Task: estimate the r²SCAN result for MnNiPtAl (I-4m2).
Answer: mean Bader atomic volume of manganese 10.4 Å^3, mean Bader atomic volume of nickel 13.6 Å^3, mean Bader atomic volume of platinum 23.6 Å^3 and mean Bader atomic volume of aluminum 5.9 Å^3

Q: What does r²SCAN give for V₁₅MoFe₄ (P4/mmm, No. 123)?
A: The mean Bader atomic volume of vanadium is 11.8 Å^3, the mean Bader atomic volume of molybdenum is 18.5 Å^3 and the mean Bader atomic volume of iron is 15.5 Å^3.

Task: estimate the r²SCAN result for ZrV₆Ga₆ (Immm, No. 71).
Answer: mean Bader atomic volume of zirconium 15.4 Å^3, mean Bader atomic volume of vanadium 12.2 Å^3 and mean Bader atomic volume of gallium 19.1 Å^3

Task: estimate the r²SCAN result for InTiSe₂ (R3m, No. 160).
Answer: mean Bader atomic volume of indium 28.7 Å^3, mean Bader atomic volume of titanium 9.8 Å^3 and mean Bader atomic volume of selenium 27.6 Å^3

Task: estimate the r²SCAN result for Ag3Au8In (P2/m).
Answer: mean Bader atomic volume of silver 15.7 Å^3, mean Bader atomic volume of gold 18.8 Å^3 and mean Bader atomic volume of indium 15.4 Å^3

Task: estimate the r²SCAN result for Ca₂Ag₃Zn (Fmmm, No. 69).
Answer: mean Bader atomic volume of calcium 14.8 Å^3, mean Bader atomic volume of silver 28.5 Å^3 and mean Bader atomic volume of zinc 22.8 Å^3

Task: estimate the r²SCAN result for TbPt₂Ge₂ (P4/nmm, No. 129).
Answer: mean Bader atomic volume of terbium 17.1 Å^3, mean Bader atomic volume of platinum 22.5 Å^3 and mean Bader atomic volume of germanium 15.0 Å^3

Task: estimate the r²SCAN result for Fe9Co7 (Pm-3m).
Answer: mean Bader atomic volume of iron 11.0 Å^3 and mean Bader atomic volume of cobalt 11.9 Å^3

Task: estimate the r²SCAN result for Ag₂CdGeS₄ (Pna2₁, No. 33).
Answer: mean Bader atomic volume of silver 22.3 Å^3, mean Bader atomic volume of cadmium 20.2 Å^3, mean Bader atomic volume of germanium 13.1 Å^3 and mean Bader atomic volume of sulfur 26.6 Å^3

Task: estimate the r²SCAN result for Zn₄Ga₅Al₂ (Immm, No. 71).
Answer: mean Bader atomic volume of zinc 15.4 Å^3, mean Bader atomic volume of gallium 19.0 Å^3 and mean Bader atomic volume of aluminum 14.1 Å^3

Task: estimate the r2SCAN+rVV10 result for Ba₂CaSnS₄ (P2/m, No. 10).
Answer: mean Bader atomic volume of barium 26.6 Å^3, mean Bader atomic volume of calcium 14.2 Å^3, mean Bader atomic volume of tin 23.9 Å^3 and mean Bader atomic volume of sulfur 33.3 Å^3

Task: estimate the r2SCAN+U result for Na₂Co(AsO₄)(CO₃) (P2₁/m, No. 11).
Answer: mean Bader atomic volume of sodium 8.4 Å^3, mean Bader atomic volume of cobalt 7.7 Å^3, mean Bader atomic volume of carbon 3.4 Å^3, mean Bader atomic volume of arsenic 7.7 Å^3 and mean Bader atomic volume of oxygen 15.6 Å^3

Q: What does r²SCAN give for Li₄CrSbPo₂O₁₂ (P1, No. 1)?
A: The mean Bader atomic volume of lithium is 3.0 Å^3, the mean Bader atomic volume of chromium is 6.3 Å^3, the mean Bader atomic volume of antimony is 9.2 Å^3, the mean Bader atomic volume of polonium is 15.3 Å^3 and the mean Bader atomic volume of oxygen is 13.8 Å^3.

Q: What does r2SCAN+rVV10 give for Zn(NO3)2 (R3)?
A: The mean Bader atomic volume of zinc is 9.1 Å^3, the mean Bader atomic volume of nitrogen is 5.0 Å^3 and the mean Bader atomic volume of oxygen is 12.6 Å^3.

Q: What does r²SCAN give for La₂Au₃Ge₅ (Ibam, No. 72)?
A: The mean Bader atomic volume of lanthanum is 22.8 Å^3, the mean Bader atomic volume of gold is 24.0 Å^3 and the mean Bader atomic volume of germanium is 19.0 Å^3.

Task: estimate the r2SCAN+rVV10 result for Ba₄Pd (I4/mmm, No. 139).
Answer: mean Bader atomic volume of barium 54.0 Å^3 and mean Bader atomic volume of palladium 46.1 Å^3

Task: estimate the r²SCAN result for TiNbCo₂ (P4/mmm, No. 123).
Answer: mean Bader atomic volume of titanium 9.9 Å^3, mean Bader atomic volume of niobium 14.8 Å^3 and mean Bader atomic volume of cobalt 15.6 Å^3

Q: What does r2SCAN+rVV10 give for KPrS2 (R-3m)?
A: The mean Bader atomic volume of potassium is 21.1 Å^3, the mean Bader atomic volume of praseodymium is 20.0 Å^3 and the mean Bader atomic volume of sulfur is 35.3 Å^3.

Task: estimate the r²SCAN result for Ba5ScTi4O15 (Cm).
Answer: mean Bader atomic volume of barium 21.0 Å^3, mean Bader atomic volume of scandium 8.2 Å^3, mean Bader atomic volume of titanium 7.1 Å^3 and mean Bader atomic volume of oxygen 12.8 Å^3

Q: What does r²SCAN give for MgCo₆Zn₆ (Immm, No. 71)?
A: The mean Bader atomic volume of magnesium is 6.0 Å^3, the mean Bader atomic volume of cobalt is 13.2 Å^3 and the mean Bader atomic volume of zinc is 14.4 Å^3.

Task: estimate the r²SCAN result for SrSnN₂ (I-42d, No. 122).
Answer: mean Bader atomic volume of strontium 17.9 Å^3, mean Bader atomic volume of tin 14.8 Å^3 and mean Bader atomic volume of nitrogen 17.6 Å^3

Q: What does r2SCAN+U give for FeP₂TeO₈ (P-1, No. 2)?
A: The mean Bader atomic volume of iron is 12.2 Å^3, the mean Bader atomic volume of phosphorus is 2.9 Å^3, the mean Bader atomic volume of tellurium is 16.1 Å^3 and the mean Bader atomic volume of oxygen is 16.3 Å^3.

Q: What does r2SCAN+rVV10 give for MgZn₂Br₆ (C2/c, No. 15)?
A: The mean Bader atomic volume of magnesium is 6.1 Å^3, the mean Bader atomic volume of zinc is 13.7 Å^3 and the mean Bader atomic volume of bromine is 35.1 Å^3.

Q: What does r2SCAN+rVV10 give for C12H10Br2O6 (P21/c)?
A: The mean Bader atomic volume of carbon is 8.1 Å^3, the mean Bader atomic volume of hydrogen is 6.9 Å^3, the mean Bader atomic volume of oxygen is 16.4 Å^3 and the mean Bader atomic volume of bromine is 33.3 Å^3.